Calculated properties

Calculations on the initial complex of ScBr3 with SiH2I2 on the gas-phase ligand-exchange pathway to ScBr2I + SiH2BrI (singlet) with ωB97X-D3(BJ) yield an interatomic distance R(Sc-Br) for the bond cleaved during the reaction of 2.44 Å, a Mayer bond order of the Sc–Br bond broken in the reaction of 1.00, an interatomic distance R(Si-I) for the bond cleaved during the reaction of 2.47 Å, a Mayer bond order of the Si–I bond broken in the reaction of 0.96, a Sc-I internuclear distance for the bond formed in going from reactants to products of 2.85 Å and a Mayer bond order of the Sc–I bond formed in the reaction of 0.52.
With ωB97X-D3(BJ), we obtain for the gas-phase formation of Sc(C2H5)Br2 and Al(C2H5)2Br from ScBr3 and Al(C2H5)3 via ligand exchange a Sc–Br bond distance (reacting bond, first reactant) of 2.41 Å, a Sc–Br Mayer bond order in the first reactant (reacting bond) of 1.12, a first reactant's Hirshfeld charge on scandium of 0.59 e, a separation between the Al and C atoms of the second reactant's reacting bond of 1.96 Å, a Mayer bond index for the Al-C bond that reacts in the second reactant of 1.03 and a Hirshfeld atomic charge q(Al) in the second reactant of 0.57 e.